Simulation summary

Formula	Symmetry	Method	Calculated min. direct gap [eV]
bismuth oxyselenide	I4/mmm	LDA	1.212